Calculated properties

formula, space group, case, functional, remark, result
ordered Ge₀.₃₇₅Si₀.₆₂₅, "Pm, no. 6", "Ge-site C (C_Ge) (site 2 of 3), on 1 of 12 sublattice sites", HSE06@PBE, -, theoretical largest gap near E_F 0.793 eV; theoretical energy gap between occupied and unoccupied states 0.793 eV
FeB-type lanthanum monosilicide, -, "(010)-oriented surface, 4.0 Å thin film", PBE, -, IP 2.62 eV
Mo2S3Se, C2/m, "sheet, 2 layers", LDA, -, EA 4.27 eV
SnSi5, C2/m, -, LDA, -, formation energy from the elements 0.08 eV/atom
TaTiN, "Cmmm, no. 65", "(100)-oriented surface, 3.5 Å thin film", PBEsol, doubtful: it includes the strain energy of another functional's geometry, E_surf 2.66 J m⁻²
Ni₃PdGe₂Si₂, "Pm, no. 6", -, PBE, -, unit cell dimension a 5.408 Å; lattice constant b 3.437 Å; c-axis length 5.908 Å; lattice angle β of the conventional cell 90.30 degrees
Cu₂Co, "I4/mmm, no. 139", -, MEAM (force field), -, C44 79.16 GPa; Poisson's ratio (Voigt–Reuss–Hill average) 0.328; longitudinal acoustic velocity (polycrystalline average) 5.238 km s⁻¹; v_t (polycrystal) 2.651 km s⁻¹; Debye temperature Θ_D from the average sound velocity 390.0 K
magnesium metasilicate, "C2/m, no. 12", "(100)-oriented surface, 10.3 Å thin film", WC, -, EA 3.43 eV